Computed values

- clean copper (111) surface, reaction HfCp(NMe2)3 → C11H22HfN3* + H* (by C-H scission; HfCp(NMe2)3 = (cyclopentadienyl)tris(dimethylamido)hafnium) at a full inhibitor layer of trichloro(propyl)silane (bound by Si(nPr)Cl3 → SiC3H7Cl2* + Cl*; 2.0 per nm²), 1.48 nm² cell, gas at 10 Pa: transition-state theory on rev-vdW-DF2//r²SCAN+rVV10 (remark: not checked against measurements; the inhibitors move aside, over an unknown barrier; with estimated vibrations) Arrhenius activation energy of the reaction from the adsorbed state (250 °C) 0.70 eV, log10 of the rate constant of the reaction from the adsorbed state in s⁻¹ (250 °C) 6.0, log10 of the reaction probability per collision (250 °C) -7.0
- bare TiN(100), reaction Ru(EtCp)2 → C14H17Ru* + H* (by C-H scission, on the surface's metal atoms; Ru(EtCp)2 = bis(ethylcyclopentadienyl)ruthenium) at a full inhibitor layer of acetylacetone (enol) (bound by Hacac → C5H7O2* + ½ H2; 3.4 per nm²), less one molecule per cell,, 1.78 nm² cell, gas at 10 Pa: transition-state theory on r²SCAN+rVV10 (remark: not checked against measurements; its electronic state is in doubt; with estimated vibrations) Arrhenius activation energy of the reaction from the adsorbed state (250 °C) 1.75 eV, log10 of the prefactor of the reaction from the adsorbed state in s⁻¹ (250 °C) 13.5, log10 of the rate constant of the reaction from the adsorbed state in s⁻¹ (250 °C) -3.4, log10 of the reaction probability per collision (250 °C) -16.7
- a-Si₃N₄ with 4.3 NH₂/nm² and 4.3 NH/nm², reaction N-H* + HfCl4 → N-HfCl3* + HCl at a full inhibitor layer of benzoic acid (bound by PhCOOH + NH2* → C7H5O2* + NH3; 4.3 per nm²), less one molecule per cell,, 1.16 nm² cell, gas at 10 Pa: transition-state theory on HSE06-D3(BJ)//r²SCAN+rVV10 (remark: not checked against measurements; its edge-sharing tetrahedra may be unusually reactive; one patch of a glass that a learned potential made; the slab has a lower form; with estimated vibrations) Arrhenius activation energy of the reaction from the adsorbed state (250 °C) 1.58 eV, log10 of the rate constant of the reaction from the adsorbed state in s⁻¹ (250 °C) -4.4, log10 of the reverse rate constant in s⁻¹ (250 °C) 11.0, log10 of the reaction probability per collision (250 °C) -14.7
- Cu2O(100) with 5.6 bridging OH per nm² (a model of copper's native oxide), reaction O-H* + AlMe2(OiPr) → O-AlMe2* + iPrOH (AlMe2(OiPr) = isopropoxodimethylaluminium), 1.43 nm² cell, gas at 10 Pa: transition-state theory on rev-vdW-DF2//r²SCAN+rVV10 (remark: this method missed its lab check on sticking probabilities; includes a rearrangement of the surface) Arrhenius activation energy of the reaction from the adsorbed state (250 °C) 0.39 eV, log10 of the rate constant of the reaction from the adsorbed state in s⁻¹ (250 °C) 9.7
- bare Ru(0001), reaction C2H5S* + H2 → EtSH + H* at a full inhibitor layer of ethanethiol (bound by EtSH → C2H5S* + ½ H2; 6.3 per nm²), 1.57 nm² cell, gas at 10 Pa: transition-state theory on optB88-vdW//r²SCAN+rVV10 (remark: r2SCAN+rVV10 missed its lab check on layers' densities and losses; a lower path may exist) Arrhenius activation energy of the reaction from the adsorbed state (250 °C) 0.84 eV, log10 of the rate constant of the reaction from the adsorbed state in s⁻¹ (250 °C) 1.7, log10 of the reverse rate constant in s⁻¹ (250 °C) 11.2, log10 of the reaction probability per collision (250 °C) -9.8
- bare C54-TiSi₂(001) slab, reaction [C4H9O3P]H* + Hf(NMe2)4 → [C4H9O3P]Hf(NMe2)3* + HNMe2 (Hf(NMe2)4 = tetrakis(dimethylamido)hafnium) at a full inhibitor layer of butylphosphonic acid (bound by BuPO3H2 → PC4H10O3* + H*; 3.8 per nm²), less one molecule per cell,, 1.57 nm² cell, gas at 10 Pa: transition-state theory on r²SCAN+rVV10 (remark: not checked against measurements; from a constrained structure, not a true saddle; the slab has a lower form; the true top may be higher; with estimated vibrations) Arrhenius activation energy of the reaction from the adsorbed state (250 °C) 0.20 eV, log10 of the prefactor of the reaction from the adsorbed state in s⁻¹ (250 °C) 8.1, log10 of the rate constant of the reaction from the adsorbed state in s⁻¹ (250 °C) 6.2, log10 of the reaction probability per collision (250 °C) -6.3
- hydroxylated monoclinic ZrO₂(1̄11) facet bearing 4.5 bridging OH groups per square nanometer, reaction O-H* + Ru(EtCp)2 → O-Ru(EtCp)* + EtCpH (Ru(EtCp)2 = bis(ethylcyclopentadienyl)ruthenium), 1.33 nm² cell, gas at 10 Pa: transition-state theory on HSE06-D3(BJ)//r²SCAN+rVV10 (remark: r2SCAN+rVV10 missed its lab check on sticking probabilities) Arrhenius activation energy of the reaction from the adsorbed state (250 °C) 2.03 eV, log10 of the rate constant of the reaction from the adsorbed state in s⁻¹ (250 °C) -7.5, log10 of the reverse rate constant in s⁻¹ (250 °C) 8.4, log10 of the reaction probability per collision (250 °C) -13.8
- clean tungsten (110) surface, reaction HfCp(NMe2)3 → C11H22HfN3* + H* (by C-H scission; HfCp(NMe2)3 = (cyclopentadienyl)tris(dimethylamido)hafnium) at a full inhibitor layer of butyl(dimethylamino)dimethylsilane (bound by SiMe2(nBu)(NMe2) → SiC8H20N* + ½ H2; 2.0 per nm²), less one molecule per cell,, 1.48 nm² cell, gas at 10 Pa: transition-state theory on rev-vdW-DF2//r²SCAN+rVV10 (remark: not checked against measurements; from a constrained structure, not a true saddle; the top may be a constrained point on the way into the layer; with estimated vibrations) Arrhenius activation energy of the reaction from the adsorbed state (250 °C) 0.31 eV, log10 of the rate constant of the reaction from the adsorbed state in s⁻¹ (250 °C) 9.1, log10 of the reverse rate constant in s⁻¹ (250 °C) 2.3, log10 of the reaction probability per collision (250 °C) -3.9
- a-TiO₂ with an OH site density of 4.1 sites/nm², reaction O-H* + HfCl4 → O-HfCl3* + HCl at a full inhibitor layer of bis(dimethylamino)dimethylsilane (bound by SiMe2(NMe2)2 + H* → SiC4H12N* + C2H7N; 2.0 per nm²), less one molecule per cell,, 1.46 nm² cell, gas at 10 Pa: transition-state theory on r²SCAN+rVV10 (remark: not checked against measurements; from a constrained structure, not a true saddle; one patch of a glass that a learned potential made; with estimated vibrations) Arrhenius activation energy of the reaction from the adsorbed state (250 °C) 0.35 eV, log10 of the prefactor of the reaction from the adsorbed state in s⁻¹ (250 °C) 13.1, log10 of the rate constant of the reaction from the adsorbed state in s⁻¹ (250 °C) 9.7, log10 of the reaction probability per collision (250 °C) 0.0
- a-SiO₂ with an OH site density of 4.1 sites/nm², reaction O-H* + Ru(cymene)(chd) → O-Ru(cymene)(chd·H)* (Ru(cymene)(chd) = (1,3-cyclohexadiene)(p-cymene)ruthenium) at a full inhibitor layer of acetic acid (bound by AcOH + OH* → C2H3O2* + H2O; 3.4 per nm²), less one molecule per cell,, 1.45 nm² cell, gas at 10 Pa: transition-state theory on ωB97M-V//r²SCAN+rVV10 (remark: not checked against measurements; an unconfirmed saddle; one patch of a glass that a learned potential made; the slab has a lower form; with estimated vibrations) Arrhenius activation energy of the reaction from the adsorbed state (250 °C) 0.69 eV, log10 of the rate constant of the reaction from the adsorbed state in s⁻¹ (250 °C) 5.9, log10 of the forward rate per site in s⁻¹, ignoring the reverse reaction (250 °C) -0.8
- amorphous HfO2 with 6.7 OH per nm², reaction O-H* + Hf(NMe2)4 → O-Hf(NMe2)3* + HNMe2 (Hf(NMe2)4 = tetrakis(dimethylamido)hafnium) at a full inhibitor layer of trimethoxy(propyl)silane (bound by Si(nPr)(OMe)3 + H* → SiC5H13O2* + CH4O; 2.5 per nm²), 1.19 nm² cell, gas at 10 Pa: transition-state theory on optB88-vdW//r²SCAN+rVV10 (remark: not checked against measurements; an unconfirmed saddle; one patch of a glass that a learned potential made; with estimated vibrations) Arrhenius activation energy of the reaction from the adsorbed state (250 °C) 2.58 eV, log10 of the rate constant of the reaction from the adsorbed state in s⁻¹ (250 °C) -15.0, log10 of the reverse rate constant in s⁻¹ (250 °C) 4.5, log10 of the reaction probability per collision (250 °C) -26.4
- AlN(0001) with 0.75 ML NH₂ + 0.25 ML NH₃ on the surface Al atoms, reaction N-H* + MoF6 → N-MoF5* + HF, 1.00 nm² cell, gas at 10 Pa: transition-state theory on optB88-vdW//r²SCAN+rVV10 (remark: r2SCAN+rVV10 missed its lab check on sticking probabilities; a lower path may exist; a proton moves first, over the path's highest saddle; includes a surface proton's move; other bonds change too; the polar slab has an unscreened field) Arrhenius activation energy of the reaction from the adsorbed state (250 °C) 0.39 eV, log10 of the rate constant of the reaction from the adsorbed state in s⁻¹ (250 °C) 9.7